Calculated properties

| compound | symmetry | case | experiment | functional | result |
|---|---|---|---|---|---|
| L12 Mn3Ge | Pm-3m | double counting: fixed, kelvin: 600 | Mn3Ge (phase not stated): band gap 0 eV (a metal, no gap) | r2SCAN+DMFT at 600 K with a fixed double counting, paramagnetic | DMFT-calculated electronic gap of the paramagnet 0.0 eV; largest DMFT instantaneous local moment m_inst along the spin quantisation axis 3.09 μ_B |
| L10 iron platinum | P4/mmm | - | - | r2SCAN+DMFT at 600 K with a fixed double counting, paramagnetic | DMFT-calculated electronic gap of the paramagnet 0.0 eV |
| Mo3B2 | P4/mbm | u: 4.0, double counting: fixed, bands: r2scan, kelvin: 600 | - | r2SCAN+DMFT at 600 K with U = 4 eV and a fixed double counting, paramagnetic | DMFT-calculated electronic gap of the paramagnet 0.0 eV; m*/m_band (DMFT) 1.11; linear specific-heat coefficient γ (DMFT, per f.u.) 5.9 mJ/(mol K²); DMFT long-time local moment along one axis in the paramagnetic state, maximum over sites 0.10 μ_B; largest DMFT instantaneous local moment m_inst along the spin quantisation axis 1.716 μ_B |
| Ti2CuSi4 | Cmcm | - | - | r2SCAN+DMFT at 600 K with a fixed double counting, paramagnetic | DMFT-calculated electronic gap of the paramagnet 0.0 eV; m*/m_band (DMFT) 1.10; linear specific-heat coefficient γ (DMFT, per f.u.) 4.9 mJ/(mol K²); largest DMFT instantaneous local moment m_inst along the spin quantisation axis 1.63 μ_B; DMFT long-time local moment along one axis in the paramagnetic state, maximum over sites 0.10 μ_B |
| TiSnSb | Fddd | - | - | r2SCAN+DMFT at 600 K with a fixed double counting, paramagnetic | DMFT-calculated electronic gap of the paramagnet 0.0 eV; m*/m_band (DMFT) 1.14; instantaneous local moment (DFT+DMFT) 1.6 μ_B; long-time local moment from DMFT 0.15 μ_B |
| Ca2NiSi | Amm2 | double counting: fixed, bands: r2scan, kelvin: 600 | - | r2SCAN+DMFT at 600 K with a fixed double counting, paramagnetic | DMFT-calculated electronic gap of the paramagnet 0.0 eV; m*/m_band (DMFT) 1.08; long-time local moment from DMFT 0.04 μ_B; instantaneous local moment (DFT+DMFT) 0.856 μ_B |
| SnVO4 | Cmmm | double counting: following, kelvin: 600 | - | PBEsol+DMFT at 600 K, paramagnetic | DMFT-calculated electronic gap of the paramagnet 0.7 eV; DMFT long-time local moment along one axis in the paramagnetic state, maximum over sites 1.01 μ_B; largest DMFT instantaneous local moment m_inst along the spin quantisation axis 1.53 μ_B |
| Ti3CBi | Cmcm | - | - | PBEsol+DMFT at 600 K with a fixed double counting, paramagnetic | DMFT-calculated electronic gap of the paramagnet 0.0 eV; m*/m_band (DMFT) 1.20; linear specific-heat coefficient γ (DMFT, per f.u.) 9.0 mJ/(mol K²); largest DMFT instantaneous local moment m_inst along the spin quantisation axis 1.63 μ_B; DMFT long-time local moment along one axis in the paramagnetic state, maximum over sites 0.14 μ_B |